DFT results

crystal; space group; system; functional; D(E) averaged from about 0.4 eV below to about 0.4 eV above E_F [states/eV per atom]
tetragonal BaMg2Ag4; I4/mmm; neutral point defect H(i), 28-site supercell; HSE06 hybrid DFT; 0.327
Mg4La2AuAg; Amm2; Al substituting for Mg (next to 2 Ag, 1 Au, 5 La and 4 Mg), 1 in 16; DFT (PBEsol); 0.636